Calculated properties

formula, system, theory, remark, result
Si(001)-(2×1) with all other surface sites capped by H, "reaction H2O(g) → OH* + H* (dissociative adsorption) at the two atoms of one dimer (bare Si and bare Si), surface cell area 2.36 nm²", HSE06-D3(BJ)//r2SCAN+rVV10 with a CCSD(T) cluster correction, r2SCAN+rVV10 missed its lab check on barriers, activation barrier (from the adsorbed state) 0.36 eV; transition-state energy (relative to the separated reactants) -0.31 eV; reverse barrier 2.40 eV
α-cristobalite SiO2(101) with 4.9 F per nm², "ligand transfer F* + SiCl3(CH3) → Cl* + SiFCl2(CH3), which hands Cl to a top Si atom (originally bonded to 3 O and 1 F), 1.63 nm² cell", r2SCAN+rVV10, this method missed its lab check on barriers, "activation barrier (from the adsorbed state) 2.07 eV; transition-state energy (relative to the separated reactants) 1.68 eV; reverse barrier (from the adsorbed products) 1.96 eV; overall barrier (largest rise from any state to a later one, desorption included) 2.07 eV"